First-principles data

At the DFT (r2SCAN) level, the Ta-Mo-Cr compound Ta3Mo4Cr (P4/mmm) shows a V_zz at the Cr nucleus of -2.32 ×10²¹ V/m², an EFG asymmetry parameter η at the Cr site of 0.00, a modulus of the chromium nuclear quadrupole coupling e²Qq/h of 8.42 MHz and a highest NQR transition frequency for Cr of 4.21 MHz.